Within HSE06, spinel Ti3MgLi2O8 is found to have a theoretical smallest direct gap of 4.65 eV.
AlIn3Sb2As2 in P222_1, no. 17 was studied in HSE06, where its theoretical smallest direct gap equals 0.86 eV and its theoretical fundamental gap including spin–orbit effects equals 0.69 eV.
Ag2ZnTiS4 in I-4 was studied in HSE06, where its theoretical smallest direct gap equals 2.56 eV, its theoretical fundamental gap including spin–orbit effects equals 2.10 eV, its mass density equals 4.29 g/cm^3 and its energy relative to competing phases equals 32 meV/atom.
Within HSE06, Ti2CdHgO6 in R3, no. 146 is found to have a theoretical smallest direct gap of 3.67 eV, a mass density of 6.97 g/cm^3 and an energy relative to competing phases of 34 meV/atom.
Within HSE06, Sc2SrS4 in Pnma, no. 62 is found to have a theoretical smallest direct gap of 2.29 eV and a theoretical fundamental gap including spin–orbit effects of 2.28 eV.
ScInAl2O6 in P2/m was studied in HSE06, where its theoretical smallest direct gap equals 5.14 eV.
Within r2SCAN+rVV10, LaCl2F in I4/m, no. 87 is found to have a theoretical smallest direct gap of 4.54 eV.
MnNiF8 in P-42_1m, no. 113 was studied in HSE06, where its theoretical smallest direct gap equals 3.13 eV.
Within HSE06, NbSbO4 in C2/c, no. 15 is found to have a theoretical smallest direct gap of 3.33 eV and a theoretical fundamental gap including spin–orbit effects of 3.19 eV. When NbSbO4 (Pna21) is measured, the band gap is 3.1 eV (powder).
Cd2Rb2AsI3 in P-4m2, no. 115 was studied in HSE06, where its theoretical smallest direct gap equals 2.18 eV and its theoretical fundamental gap including spin–orbit effects equals 1.94 eV.
Within HSE06, zinc hydroxyfluoride (Zn(OH)F) in Pnma, no. 62 is found to have a theoretical smallest direct gap of 4.87 eV.
AlMgBO4 in I-4, no. 82 was studied in HSE06, where its theoretical smallest direct gap equals 7.44 eV.
Within HSE06, Sn2GeO6 in P21/c is found to have a theoretical smallest direct gap of 3.22 eV and a theoretical fundamental gap including spin–orbit effects of 3.21 eV.
NbTi4Sc3PbO16 in P-1, no. 2 was studied in r2SCAN, where its theoretical smallest direct gap equals 2.89 eV.
Within HSE06, Ti6Cu2O13 in C2/m, no. 12 is found to have a theoretical smallest direct gap of 2.47 eV.
InHgCuTe3 in Cm, no. 8 was studied in HSE06, where its theoretical smallest direct gap equals 0.55 eV and its theoretical fundamental gap including spin–orbit effects equals 0.32 eV.